Compound  Space group  System  Method  Remark  Result
lanthanum zinc silicide (LaZnSi)  No. 109  -  HISS  -  computed bandgap energy 0.00 eV
NbCo₄Al₅ intermetallic  No. 123  -  r2SCAN  -  ab-plane electron-phonon resistivity at 300 K 10.49 μΩ·cm; ρc (phonon-limited, 300 K) 11.14 μΩ·cm; electron-phonon coupling strength λ 0.120; electron mean free path λ (300 K) 23.90 nm
magnesium zinc oxide (Mg₂Zn₃O₅)  No. 160  -  PBEsol  -  directionally averaged hole effective mass (harmonic mean) 0.741 m0
titanium zinc silicide (TiZn₂Si)  No. 123  +2% biaxial strain in the (001) plane, other dimensions held  HSE06  -  lowest ω_opt(Γ) (< 0 if imaginary) 147.6 cm^-1
titanium telluride (TiTe₃)  No. 11  -  r2SCAN+D3(BJ)  -  mean interatomic distance between titanium and its 8 nearest neighbouring atoms 2.911 Å
La₂Pd₂SiAs  No. 187  at 2 GPa  HSE06  -  lowest ω_opt(Γ) (< 0 if imaginary) 49.70 cm^-1
cubic Laves phase NbCo₂  -  -  SCAN  -  density of states N(E) averaged over approximately EF ± 0.2 eV 1.460 states/eV per atom
Co₃Al₂ intermetallic  No. 166  -  optB88-vdW  -  total magnetic moment per atom 0.52 Bohr magnetons per atom
Ba₂SeH₂  No. 164  -  optB88-vdW  -  V/N 27.3 Å³/atom
PdSbAs  No. 31  -0.8% biaxial strain in the (001) plane  r2SCAN  -  V/N 21.1 Å³/atom
HfZrTiMnAl₃  No. 156  -  PBEsol  -  density of states N(E) averaged over approximately EF ± 0.4 eV 0.763 states/eV per atom; DOS spin polarization near EF 15.45 %; Hill-averaged shear modulus GH 76.99 GPa; isotropic Young's modulus in the Voigt–Reuss–Hill (VRH) scheme 186.3 GPa; highest zone-center phonon frequency of the computed cell 497.0 cm^-1; maximum site-projected spin moment 1.782 Bohr magnetons
Ge₅SSe₂Te₂  No. 8  -  r2SCAN  doubtful  directionally averaged hole effective mass (harmonic mean) 0.314 m0
LiPd5As  P4/mmm  -  r2SCAN  -  lowest ω_opt(Γ) (< 0 if imaginary) 81.76 cm^-1
barium selenide (BaSe₃)  No. 63  -  PET-OMAD-S (machine-learned potential)  -  incompressibility 20 GPa
HfPt intermetallic  No. 129  -  r2SCAN+SOC  -  computed bandgap energy 0.00 eV
Sr2Lu2Cu2Se3S3  Cm  -  PBEsol  -  lowest ω_opt(Γ) (< 0 if imaginary) 49.44 cm^-1
Cd₅SSe₂Te₂  No. 160  -  r2SCAN  -  formation energy per atom -0.54 eV/atom
InB4PSbAs3  P1  -  PBEsol  -  conduction-band effective mass 0.33 m0
CsRbCdZn₂O₄  No. 8  -  LDA  doubtful  directionally averaged hole effective mass (harmonic mean) 1.663 m0
strontium mercury silicide (SrHgSi)  No. 194  +2.4% uniaxial strain along [0001]  SOGGA  -  lowest ω_opt(Γ) (< 0 if imaginary) 49.41 cm^-1
ScAs3Te6  R3m  -  TASK  -  conduction-band effective mass 0.16 m0
potassium rubidium beryllium arsenide (K₃RbBeAs₂)  No. 160  on the lattice of K3RbBeP2  r2SCAN  without LO-TO splitting  highest phonon wavenumber at q = 0 (without LO–TO splitting) 820 cm^-1
Ba2MnO3  Immm  -  HSEsol  without LO-TO splitting  highest phonon wavenumber at q = 0 (without LO–TO splitting) 514 cm^-1
Mo2PtRh  P4/mmm  -  PBEsol  -  electron-phonon resistivity at 300 K 13.9 μΩ·cm
TiVC  Cm  -  r2SCAN  -  density of states N(E) averaged over approximately EF ± 0.2 eV 0.783 states/eV per atom
scandium yttrium nitride (ScYN₂)  No. 99  -  PBEsol  without LO-TO splitting  highest phonon wavenumber at q = 0 (without LO–TO splitting) 633 cm^-1
In₂Ga₂STe₃  No. 156  -  PET-OMAD-S+D3(BJ) (machine-learned potential)  -  incompressibility 34 GPa
BSiPN4  R3  -  PBEsol  -  V/N 11.8 Å³/atom
ZrAuSn₂ intermetallic  No. 123  -  HSE06  -  formation energy per atom -0.34 eV/atom
Sr₃Sc₂Li₂O₅Se₂  No. 139  -  r2SCAN  -  D_calc 4.362 g/cm^3; average nearest-neighbor distance ⟨dNN⟩ 2.317 Å; lattice parameter along the a axis 4.118 Å; lattice parameter c 27.15 Å; ⟨dNN⟩ (Li site, 4-fold coordination) 2.561 Å
barium scandium oxide (Ba₂Sc₂O₅)  No. 123  at 9 GPa  PBEsol  -  V/N 14.3 Å³/atom
Nb₂TaMo₂ intermetallic  No. 139  -  PET-OMat-S (machine-learned potential)  without LO-TO splitting  highest phonon wavenumber at q = 0 (without LO–TO splitting) 233 cm^-1